Formula; Symmetry; Case; Method; Remark; Result
amorphous SiO2 with 4.1 OH per 100 Å² of surface; -; "reaction O-[C3H9Si]* + Hf(MeCp)2Me2 → O-Hf(MeCp)2Me* + [C3H9Si]Me (Hf(MeCp)2Me2 = dimethylbis(methylcyclopentadienyl)hafnium) at a full inhibitor layer of (dimethylamino)trimethylsilane (bound by SiMe3(NMe2) + H* → SiC3H9* + C2H7N; 2.8 per nm²), 1.45 nm² cell"; rev-vdW-DF2//r2SCAN+rVV10; "not checked against measurements; a higher saddle may lie on the way; one patch of a glass that a learned potential made; the slab has a lower form"; "energy of the transition state with respect to the separated reactants 2.56 eV; surface reaction barrier starting from the adsorbed state 3.16 eV"
amorphous mixed oxide of indium, gallium and zinc in the atomic proportions 1:3:2; -; O atom (bonded to 1 In, 1 Ga and 1 Zn at 1.83 to 2.19 Å), defect-free, quenched sample 5; HSE06 on r2SCAN geometries; "such values missed their lab check; a learned potential made the glass"; ¹⁷O C_Q 6.10 MHz
pristine (100) surface of TiN; -; "reaction MoCl5 → MoCl4* + Cl* at a full inhibitor layer of aniline (bound by aniline → C6H6N* + ½ H2; 4.5 per nm²), less one molecule per cell,, 1.78 nm² cell"; optB88-vdW//r2SCAN+rVV10; not checked against measurements; ΔE, separated reactants → adsorbed products -4.19 eV
amorphous mixed oxide of indium, gallium and zinc in the atomic proportions 1:3:6; -; "O atom (neighbours Ga at 1.80 Å (which has 3 O), Ga at 1.85 Å (3 O), Zn at 2.03 Å (4 O); 2.58 Å from the defect) at an O vacancy holding one H (charge -1; as H on metal; the missing O was bonded to 1 Ga and 3 Zn; nearest metals Ga at 1.8 Å, Zn at 1.9 Å, Zn at 2.2 Å, Zn at 2.6 Å and Zn at 3.3 Å)"; r2SCAN ΔSCF; "not checked against measurements; a learned potential made the glass; metals trap two of the electrons, and in HSE06 such forms are almost never as stable as charge +1; without the cell's charged background, about 0.2 eV higher per unit of positive charge"; oxygen 1s core-level binding energy minus its mean value in the film without defects 0.18 eV
Rh-Al compound RhAl; No. 221; Mo substituting for Rh at the (110) antiphase boundary, with a shift of 1/2[1-11], after sliding sideways from the ideal structure; r2SCAN meta-GGA; -; "Q_Bader(Mo), site nearest the fault plane -1.02 e; nearest-neighbor distance of Mo on the site nearest the fault plane 2.598 angstrom; Bader charge of Mo far from the fault -2.16 e; shortest bond length of Mo in the bulk-like region away from the fault 2.571 angstrom; relaxation volume far from the fault 3.2 Å3"
amorphous In-Ga-O with In:Ga = 1:1; -; "Ga atom (bonded to 5 O; 2.49 Å from the defect) at interstitial H (charge +1; as a hydroxyl; nearest metals Ga at 2.3 Å, Ga at 2.3 Å, Ga at 2.5 Å, Ga at 2.9 Å and In at 3.2 Å)"; r2SCAN meta-GGA; "not checked against measurements; a learned potential made the glass; without the cell's charged background, about 0.2 eV higher per unit of positive charge; with the core hole its sign may differ"; "initial-state ΔBE(Ga 1s) vs. the Ga mean in the defect-free film -0.20 eV; initial-state Ga 1s core-level binding energy shift relative to the same atom in the defect-free structure 0.12 eV"
splitting of adsorbed MoO2Cl2 into adsorbed MoOCl2 and one O adatom on the Si-terminated (112) face of tetragonal MoSi2 precovered with oxygen at an areal density of 7.3 atoms/nm²; -; 1.24 nm² cell; harmonic transition-state theory on rev-vdW-DF2; "this method missed its lab check on clean surfaces' barriers; the layer has a lower arrangement that the search missed; the surface itself rearranges; may include a further rebuilding of the surface; only an estimate, as no saddle converged; may be too fast, as any rise to the separated fragments isn't counted"; base-10 logarithm of the reaction probability per incident gas molecule at 300 °C, if not blocked by the layer 0.0
an O vacancy near the interface of amorphous HfO2 on amorphous InGa3Zn2O8; -; 0.2 Å into the amorphous HfO2 from interface 1, total charge +2, reaction: H in the O vacancy + H on a nearby anion → the vacancy + H2; HSE06 + transition-state theory with a kT/h prefactor; "one path at one site in one model; an end point may not be fully relaxed; the products have a lower arrangement; not checked against measurements"; "log10 k_−1 (k_−1 in s⁻¹, reverse step, ZPE-corrected) at 125 °C 8.3; log10 k_−1 (k_−1 in s⁻¹, reverse step, ZPE-corrected) at 400 °C 10.4"
carbon-doped oxide (SiCOH) with two CH3 for every three Si (amorphous Si27C18O45H54 model); -; one N2 molecule, at one cell's bottleneck, centred 2 Å from the nearest atom of the undisturbed glass, closest contact N to H 2.61 Å; r2SCAN+rVV10; "the glass is a bond-switching model; the top is approximate, as no saddle converged"; "hop distance over the barrier 3.2 angstrom; max. net displacement of a matrix atom in the diffusion jump 0.9 angstrom; ETS − E(shallower site) for that single hop at coarser settings 0.06 eV; hopping barrier for that one jump from its deeper minimum, using coarser settings 0.07 eV"
amorphous Al2O3 with 7.2 OH per 100 Å² of surface; -; "bis(ethylbenzene)molybdenum adsorbed on a full inhibitor layer of butylphosphonic acid (bound by BuPO3H2 + OH* → PC4H10O3* + H2O; 5.4 per nm²), less one molecule per cell,, 1.11 nm² cell"; rev-vdW-DF2//r2SCAN+rVV10; "not checked against measurements; crowded by its periodic images; one patch of a glass that a learned potential made; the reference layer relaxed to a lower form; the slab has a lower form"; molecular E_ads, negative for exothermic adsorption -0.84 eV
monolayer of In2Se3 based on the α-In2Se3 structure; -; lowest form kept from a search in a 2×1 cell, on the polar form's lattice, space group P1; r2SCAN+rVV10; "not checked against measurements; only roughly relaxed, and may have returned to the polar or another known form"; "relative energy with respect to the polar structure 4.00 meV per 5-atom cell; magnitude of the electrostatic potential step across it 0.100 V; out-of-plane distance Δz between the two surface atomic planes 6.42 angstrom"
Ge–Ge bond cleavage in Ge(GeH3)(SiH3)(OH)-GeH3 (SiGe cluster model) by H2O in aqueous solution; -; 3 further explicit waters, in pure water, an alternative to the lowest path found, direct path with no adduct; ωB97M-V/C-PCM//B3LYP-D4; "this method missed its lab check; rough, as a constrained structure stands in for a saddle; ωB97M-V's barriers for Ge and SiGe are far above those from measured etch rates"; Gibbs energy of activation at 25 °C taken as the largest increase from the reactants or any preceding minimum 156.4 kJ/mol
amorphous Ga-Zn-O with Ga:Zn = 1:2; -; "O atom (bonded to 4 Zn; 3.66 Å from the defect) at interstitial H (charge +1; as a hydroxyl; nearest metals Zn at 2.5 Å, Zn at 2.7 Å, Zn at 2.8 Å, Ga at 2.8 Å and Ga at 3.1 Å)"; HSE06 on r2SCAN geometries; "such values missed their lab check; a learned potential made the glass; includes a lasting rearrangement of the glass"; ¹⁷O C_Q 1.99 MHz
gas-phase reaction Al(C2H5)I2 → Al(C2H5)I + I; -; -; r2SCAN+rVV10//PBE0-D3(BJ); not checked against measurements; molar reaction enthalpy at 298 K 331.8 kJ/mol
tetragonal SrTiO3(001) (clean, SrO-terminated); -; "etch step *OH + *OH → *O + H2O(g) (H2O forming from OH and a neighbouring OH; once the site has reacted with 2 HF), 1.21 nm² cell"; rev-vdW-DF2//r2SCAN+rVV10; "not checked against measurements; a better way to the gas may need less; the initial surface may have a lower form"; effective barrier including desorption, defined as the largest rise from any state to a later state 1.84 eV
wurtzite GaN; -; Ge_Ga defect, charge +1, no free-carrier scattering, 1e20 defects/cm³, 300 K, relaxation-time approximation; PBEsol (partly with r2SCAN force constants) + T-matrix and Boltzmann transport; "the same calculation in r2SCAN missed its lab check on dopants that give free carriers; the defect's scattering is probably a little low"; "ν at 50% cumulative κL 2.9 THz; MFP at the 50% point of the phonon thermal conductivity accumulation function 470 nm"
MgAl2O4 spinel; No. 227; Co_Al defect; DD-RSH-CAM; this charge state isn't settled; "nearest-neighbour Co–O distance, charge state +2 1.86 angstrom; cobalt displacement from the lattice site in the +2 charge state 0.19 angstrom; nearest-neighbour Co–O distance, charge state 0 1.97 angstrom; cobalt displacement from the lattice site in the 0 charge state 0.00 angstrom; nearest-neighbour Co–O distance, charge state -1 2.08 angstrom; cobalt displacement from the lattice site in the -1 charge state 0.00 angstrom"
intermediate of the Si(CH3)(OH)2-NHSiH3 + HF reaction (SiCN cluster model, Si–N cleavage, in water); -; "3 further explicit waters, etchant at 1 mol/L, associative path; at this point: adduct"; ωB97M-V/SMD//B3LYP-D4; -; "Si–N(leaving group) Wiberg bond index 0.34; intrinsic atomic orbital (IAO) charge on the Si center 1.81 e; IAO partial charge of the leaving nitrogen atom -0.94 e; Wiberg bond index of the newly formed Si–F bond 0.51"
gaseous CoCp(CO)(N2); -; name: carbonyl(cyclopentadienyl)(dinitrogen)cobalt; r2SCAN-D4//ωB97X-D3(BJ); a ground state's spin is unsure; E(triplet) − E(singlet) 0.73 eV
zinc indium gallium oxide ZnInGaO4; No. 160; Fe_Zn defect, ordered model, charge +1, 5 unpaired electrons; HSE06 hybrid DFT; its small supercell probably lowers the symmetry; "separation between the iron atom and each of its 3 nearest oxygen atoms 1.92 angstrom; Fe–O stretching force constant for the 3 nearest O neighbors 8.9 eV/Å²; Fe–O distance (4th nearest O atom) 1.92 angstrom; spring constant along the line from iron to the 4th closest oxygen atom 7.4 eV/Å²; Fe–O distance (5th nearest O atom) 2.40 angstrom; spring constant along the line from iron to the 5th closest oxygen atom -1.6 eV/Å²"
amorphous mixed oxide of indium, gallium and zinc in the atomic proportions 2:1:2; -; "O atom (bonded to 1 In, 1 Ga and 2 Zn; to 1 In, 1 Ga and 3 Zn without the defect; 3.41 Å from the defect) at an O vacancy (charge +2; the missing O was bonded to 1 In and 2 Ga; nearest metals Ga at 2.6 Å, In at 2.7 Å, Ga at 2.8 Å, Zn at 3.3 Å and Ga at 3.3 Å)"; r2SCAN meta-GGA; "such values missed their lab check; a learned potential made the glass"; "¹⁷O C_Q 2.47 MHz; EFG asymmetry parameter η 0.51"
thermal atomic layer deposition of rhodium on Rh(111) from alternating pulses of Rh(hfac)(CO)2 and O2; -; doses: 10 Pa for 2 s then 100 Pa for 10 s, with 5 s purges, hfac: hexafluoroacetylacetonate; a mean-field microkinetic model on optB88-vdW//rev-vdW-DF2 (worse than guessing on published processes); "this model missed its lab check; the model has no sink for the precursor's carbon, so any that stays limits growth; self-limited growth"; net number of Rh atoms deposited per unit area per cycle at 400 °C 5.0 atoms/nm²
Si–Si bond scission by HF2⁻ in water for the silicon model cluster Si(OH)F2–SiH3; -; 3 further explicit waters, etchant at 1 mol/L, associative path; ωB97M-V/C-PCM//B3LYP-D4; this method missed its lab check; "Gibbs energy of activation at 25 °C taken as the largest increase from the reactants or any preceding minimum 60.2 kJ/mol; log10 of the per-bond transition state theory rate in s⁻¹ at 25 °C in 1 M etchant 2.2"
amorphous Ta2O5 with 4.7 OH per nm²; -; reaction O-H* + Hf(MeCp)2Me2 → O-Hf(MeCp)2Me* + CH4 (Hf(MeCp)2Me2 = dimethylbis(methylcyclopentadienyl)hafnium), 1.27 nm² cell; rev-vdW-DF2//r2SCAN+rVV10; "not checked against measurements; one patch of a glass that a learned potential made; the slab has a lower form"; "ΔE, separated reactants → adsorbed products -3.02 eV; net reaction energy with reactants and products at infinite separation -2.80 eV; E_des of the gaseous product 0.22 eV"